{"formula": "gaseous Sb(OH)2", "case": "name: dihydroxoantimony", "xc": "G0W0@ωB97X-D3(BJ)//ωB97X-D3(BJ)", "remark": "not checked against measurements", "binding energy of occupied level 7 (counted from the highest, with levels of like energy grouped) [eV]": 12.8, "binding energy of occupied level 8 (counted from the highest, with levels of like energy grouped) [eV]": 13.1, "binding energy of occupied level 9 (counted from the highest, with levels of like energy grouped) [eV]": 14.4, "binding energy of occupied level 10 (counted from the highest, with levels of like energy grouped) [eV]": 14.8, "binding energy of occupied level 11 (counted from the highest, with levels of like energy grouped) [eV]": 16.8, "binding energy of occupied level 12 (counted from the highest, with levels of like energy grouped) [eV]": 18.5}
{"formula": "gaseous Cr(OH)2", "case": "name: dihydroxochromium", "xc": "G0W0@ωB97X-D3(BJ)//ωB97X-D3(BJ)", "remark": "not checked against measurements", "binding energy of occupied level 7 (counted from the highest, with levels of like energy grouped) [eV]": 11.5, "binding energy of occupied level 8 (counted from the highest, with levels of like energy grouped) [eV]": 11.9, "binding energy of occupied level 9 (counted from the highest, with levels of like energy grouped) [eV]": 12.8, "binding energy of occupied level 10 (counted from the highest, with levels of like energy grouped) [eV]": 15.7, "binding energy of occupied level 11 (counted from the highest, with levels of like energy grouped) [eV]": 16.5, "binding energy of occupied level 12 (counted from the highest, with levels of like energy grouped) [eV]": 16.8}
{"formula": "gaseous Cr(C2H4)(CO)4", "case": "name: tetracarbonyl(ethylene)chromium", "xc": "G0W0@ωB97X-D3(BJ)//ωB97X-D3(BJ)", "remark": "not checked against measurements", "binding energy of occupied level 7 (counted from the highest, with levels of like energy grouped) [eV]": 13.9, "binding energy of occupied level 8 (counted from the highest, with levels of like energy grouped) [eV]": 15.1, "binding energy of occupied level 9 (counted from the highest, with levels of like energy grouped) [eV]": 15.2, "binding energy of occupied level 10 (counted from the highest, with levels of like energy grouped) [eV]": 15.6, "binding energy of occupied level 11 (counted from the highest, with levels of like energy grouped) [eV]": 15.9, "binding energy of occupied level 12 (counted from the highest, with levels of like energy grouped) [eV]": 16.3}
{"formula": "gaseous IrCl3(NH2)", "case": "name: amidotrichloroiridium", "xc": "G0W0@ωB97X-D3(BJ)//ωB97X-D3(BJ)", "remark": "not checked against measurements", "binding energy of occupied level 7 (counted from the highest, with levels of like energy grouped) [eV]": 12.2, "binding energy of occupied level 8 (counted from the highest, with levels of like energy grouped) [eV]": 12.2, "binding energy of occupied level 9 (counted from the highest, with levels of like energy grouped) [eV]": 12.6, "binding energy of occupied level 10 (counted from the highest, with levels of like energy grouped) [eV]": 12.6, "binding energy of occupied level 11 (counted from the highest, with levels of like energy grouped) [eV]": 12.9, "binding energy of occupied level 12 (counted from the highest, with levels of like energy grouped) [eV]": 12.9}
{"formula": "gaseous MoCl4", "case": "name: molybdenum tetrachloride", "xc": "G0W0@ωB97X-D3(BJ)//ωB97X-D3(BJ)", "remark": "not checked against measurements", "binding energy of occupied level 7 (counted from the highest, with levels of like energy grouped) [eV]": 14.1, "binding energy of occupied level 8 (counted from the highest, with levels of like energy grouped) [eV]": 14.1, "binding energy of occupied level 9 (counted from the highest, with levels of like energy grouped) [eV]": 25.2, "binding energy of occupied level 10 (counted from the highest, with levels of like energy grouped) [eV]": 25.5}
{"formula": "gaseous GeCl3(Me-amd)", "case": "name: trichloro(N,N'-dimethylacetamidinato)germane", "xc": "G0W0@ωB97X-D3(BJ)//ωB97X-D3(BJ)", "binding energy of occupied level 7 (counted from the highest, with levels of like energy grouped) [eV]": 11.7, "binding energy of occupied level 8 (counted from the highest, with levels of like energy grouped) [eV]": 11.7, "binding energy of occupied level 9 (counted from the highest, with levels of like energy grouped) [eV]": 12.5, "binding energy of occupied level 10 (counted from the highest, with levels of like energy grouped) [eV]": 12.9, "binding energy of occupied level 11 (counted from the highest, with levels of like energy grouped) [eV]": 13.5, "binding energy of occupied level 12 (counted from the highest, with levels of like energy grouped) [eV]": 13.7}
{"formula": "gaseous GeHMe2Cl", "case": "name: chlorodimethylgermane", "xc": "G0W0@ωB97X-D3(BJ)//ωB97X-D3(BJ)", "binding energy of occupied level 7 (counted from the highest, with levels of like energy grouped) [eV]": 17.4}
{"formula": "gaseous WO2(OEt)2", "case": "name: diethoxodioxotungsten", "xc": "G0W0@ωB97X-D3(BJ)//ωB97X-D3(BJ)", "remark": "not checked against measurements", "binding energy of occupied level 7 (counted from the highest, with levels of like energy grouped) [eV]": 13.2, "binding energy of occupied level 8 (counted from the highest, with levels of like energy grouped) [eV]": 13.7, "binding energy of occupied level 9 (counted from the highest, with levels of like energy grouped) [eV]": 13.9, "binding energy of occupied level 10 (counted from the highest, with levels of like energy grouped) [eV]": 13.9, "binding energy of occupied level 11 (counted from the highest, with levels of like energy grouped) [eV]": 15.3, "binding energy of occupied level 12 (counted from the highest, with levels of like energy grouped) [eV]": 15.4}
{"formula": "gaseous ZrClBr", "case": "name: bromochlorozirconium", "xc": "G0W0@ωB97X-D3(BJ)//ωB97X-D3(BJ)", "remark": "not checked against measurements", "binding energy of occupied level 7 (counted from the highest, with levels of like energy grouped) [eV]": 23.4, "binding energy of occupied level 8 (counted from the highest, with levels of like energy grouped) [eV]": 24.4, "binding energy of occupied level 9 (counted from the highest, with levels of like energy grouped) [eV]": 37.1, "binding energy of occupied level 10 (counted from the highest, with levels of like energy grouped) [eV]": 38.3}
{"formula": "gaseous GeHFCl2", "case": "name: dichlorofluorogermane", "xc": "G0W0@ωB97X-D3(BJ)//ωB97X-D3(BJ)", "binding energy of occupied level 7 (counted from the highest, with levels of like energy grouped) [eV]": 16.2, "binding energy of occupied level 8 (counted from the highest, with levels of like energy grouped) [eV]": 19.5}
{"formula": "gaseous InMe(O2CH)", "case": "name: (formato)(methyl)indium", "xc": "G0W0@ωB97X-D3(BJ)//ωB97X-D3(BJ)", "remark": "not checked against measurements", "binding energy of occupied level 7 (counted from the highest, with levels of like energy grouped) [eV]": 14.3, "binding energy of occupied level 8 (counted from the highest, with levels of like energy grouped) [eV]": 15.2, "binding energy of occupied level 9 (counted from the highest, with levels of like energy grouped) [eV]": 15.8, "binding energy of occupied level 10 (counted from the highest, with levels of like energy grouped) [eV]": 16.8, "binding energy of occupied level 11 (counted from the highest, with levels of like energy grouped) [eV]": 20.1, "binding energy of occupied level 12 (counted from the highest, with levels of like energy grouped) [eV]": 22.0}
{"formula": "gaseous SiCl(OMe)", "case": "name: chloro(methoxo)silicon", "xc": "G0W0@ωB97X-D3(BJ)//ωB97X-D3(BJ)", "binding energy of occupied level 7 (counted from the highest, with levels of like energy grouped) [eV]": 18.0}
{"formula": "gaseous GeH(OMe)3", "case": "name: trimethoxygermane", "xc": "G0W0@ωB97X-D3(BJ)//ωB97X-D3(BJ)", "binding energy of occupied level 7 (counted from the highest, with levels of like energy grouped) [eV]": 15.2, "binding energy of occupied level 8 (counted from the highest, with levels of like energy grouped) [eV]": 15.4, "binding energy of occupied level 9 (counted from the highest, with levels of like energy grouped) [eV]": 15.7, "binding energy of occupied level 10 (counted from the highest, with levels of like energy grouped) [eV]": 16.1, "binding energy of occupied level 11 (counted from the highest, with levels of like energy grouped) [eV]": 16.3, "binding energy of occupied level 12 (counted from the highest, with levels of like energy grouped) [eV]": 18.6}
{"formula": "gaseous Se(OMe)", "case": "name: methoxoselenium", "xc": "G0W0@ωB97X-D3(BJ)//ωB97X-D3(BJ)", "remark": "not checked against measurements", "binding energy of occupied level 7 (counted from the highest, with levels of like energy grouped) [eV]": 15.7, "binding energy of occupied level 8 (counted from the highest, with levels of like energy grouped) [eV]": 16.2, "binding energy of occupied level 9 (counted from the highest, with levels of like energy grouped) [eV]": 16.3, "binding energy of occupied level 10 (counted from the highest, with levels of like energy grouped) [eV]": 20.5, "binding energy of occupied level 11 (counted from the highest, with levels of like energy grouped) [eV]": 21.3, "binding energy of occupied level 12 (counted from the highest, with levels of like energy grouped) [eV]": 23.3}
{"formula": "gaseous VS", "case": "name: vanadium monosulfide", "xc": "G0W0@ωB97X-D3(BJ)//ωB97X-D3(BJ)", "remark": "not checked against measurements", "binding energy of occupied level 7 (counted from the highest, with levels of like energy grouped) [eV]": 18.7, "binding energy of occupied level 8 (counted from the highest, with levels of like energy grouped) [eV]": 19.2}
{"formula": "gaseous IrOF2", "case": "name: difluorooxoiridium", "xc": "G0W0@ωB97X-D3(BJ)//ωB97X-D3(BJ)", "remark": "not checked against measurements", "binding energy of occupied level 7 (counted from the highest, with levels of like energy grouped) [eV]": 15.6, "binding energy of occupied level 8 (counted from the highest, with levels of like energy grouped) [eV]": 16.1, "binding energy of occupied level 9 (counted from the highest, with levels of like energy grouped) [eV]": 16.5, "binding energy of occupied level 10 (counted from the highest, with levels of like energy grouped) [eV]": 16.9, "binding energy of occupied level 11 (counted from the highest, with levels of like energy grouped) [eV]": 17.3, "binding energy of occupied level 12 (counted from the highest, with levels of like energy grouped) [eV]": 17.6}
{"formula": "gaseous PCl4", "case": "name: phosphorus tetrachloride", "xc": "G0W0@ωB97X-D3(BJ)//ωB97X-D3(BJ)", "remark": "not checked against measurements", "binding energy of occupied level 7 (counted from the highest, with levels of like energy grouped) [eV]": 13.6, "binding energy of occupied level 8 (counted from the highest, with levels of like energy grouped) [eV]": 15.1, "binding energy of occupied level 9 (counted from the highest, with levels of like energy grouped) [eV]": 15.7, "binding energy of occupied level 10 (counted from the highest, with levels of like energy grouped) [eV]": 16.0, "binding energy of occupied level 11 (counted from the highest, with levels of like energy grouped) [eV]": 19.8, "binding energy of occupied level 12 (counted from the highest, with levels of like energy grouped) [eV]": 20.3}
{"formula": "gaseous AsF2Br", "case": "name: bromodifluoroarsine", "xc": "G0W0@ωB97X-D3(BJ)//ωB97X-D3(BJ)", "binding energy of occupied level 7 (counted from the highest, with levels of like energy grouped) [eV]": 16.6, "binding energy of occupied level 8 (counted from the highest, with levels of like energy grouped) [eV]": 17.4}
{"formula": "gaseous Ta(NEt)Cl3", "case": "name: trichloro(ethylimido)tantalum", "xc": "G0W0@ωB97X-D3(BJ)//ωB97X-D3(BJ)", "remark": "not checked against measurements", "binding energy of occupied level 7 (counted from the highest, with levels of like energy grouped) [eV]": 14.0, "binding energy of occupied level 8 (counted from the highest, with levels of like energy grouped) [eV]": 14.2, "binding energy of occupied level 9 (counted from the highest, with levels of like energy grouped) [eV]": 15.6, "binding energy of occupied level 10 (counted from the highest, with levels of like energy grouped) [eV]": 16.2, "binding energy of occupied level 11 (counted from the highest, with levels of like energy grouped) [eV]": 19.9, "binding energy of occupied level 12 (counted from the highest, with levels of like energy grouped) [eV]": 23.2}
{"formula": "gaseous B(OMe)2", "case": "name: dimethoxoboron", "xc": "G0W0@ωB97X-D3(BJ)//ωB97X-D3(BJ)", "remark": "not checked against measurements", "binding energy of occupied level 7 (counted from the highest, with levels of like energy grouped) [eV]": 15.2, "binding energy of occupied level 8 (counted from the highest, with levels of like energy grouped) [eV]": 15.3, "binding energy of occupied level 9 (counted from the highest, with levels of like energy grouped) [eV]": 16.0, "binding energy of occupied level 10 (counted from the highest, with levels of like energy grouped) [eV]": 16.2, "binding energy of occupied level 11 (counted from the highest, with levels of like energy grouped) [eV]": 16.4, "binding energy of occupied level 12 (counted from the highest, with levels of like energy grouped) [eV]": 17.1}
{"formula": "gaseous TiMeF2", "case": "name: difluoro(methyl)titanium", "xc": "G0W0@ωB97X-D3(BJ)//ωB97X-D3(BJ)", "remark": "not checked against measurements", "binding energy of occupied level 7 (counted from the highest, with levels of like energy grouped) [eV]": 15.0, "binding energy of occupied level 8 (counted from the highest, with levels of like energy grouped) [eV]": 15.4, "binding energy of occupied level 9 (counted from the highest, with levels of like energy grouped) [eV]": 15.8, "binding energy of occupied level 10 (counted from the highest, with levels of like energy grouped) [eV]": 22.0, "binding energy of occupied level 11 (counted from the highest, with levels of like energy grouped) [eV]": 35.5}
{"formula": "gaseous SiH(vinyl)", "case": "name: hydrido(vinyl)silicon", "xc": "G0W0@ωB97X-D3(BJ)//ωB97X-D3(BJ)", "binding energy of occupied level 7 (counted from the highest, with levels of like energy grouped) [eV]": 19.5}
{"formula": "gaseous AsH(NHMe)2", "case": "name: bis(methylamino)arsine", "xc": "G0W0@ωB97X-D3(BJ)//ωB97X-D3(BJ)", "binding energy of occupied level 7 (counted from the highest, with levels of like energy grouped) [eV]": 14.6, "binding energy of occupied level 8 (counted from the highest, with levels of like energy grouped) [eV]": 14.8, "binding energy of occupied level 9 (counted from the highest, with levels of like energy grouped) [eV]": 15.2, "binding energy of occupied level 10 (counted from the highest, with levels of like energy grouped) [eV]": 15.8, "binding energy of occupied level 11 (counted from the highest, with levels of like energy grouped) [eV]": 16.5, "binding energy of occupied level 12 (counted from the highest, with levels of like energy grouped) [eV]": 19.3}
{"formula": "gaseous CuCl(SMe2)", "case": "name: chloro(dimethyl sulfide)copper", "xc": "G0W0@ωB97X-D3(BJ)//ωB97X-D3(BJ)", "remark": "not checked against measurements", "binding energy of occupied level 7 (counted from the highest, with levels of like energy grouped) [eV]": 11.8, "binding energy of occupied level 8 (counted from the highest, with levels of like energy grouped) [eV]": 13.5, "binding energy of occupied level 9 (counted from the highest, with levels of like energy grouped) [eV]": 14.3, "binding energy of occupied level 10 (counted from the highest, with levels of like energy grouped) [eV]": 15.7, "binding energy of occupied level 11 (counted from the highest, with levels of like energy grouped) [eV]": 16.1, "binding energy of occupied level 12 (counted from the highest, with levels of like energy grouped) [eV]": 16.7}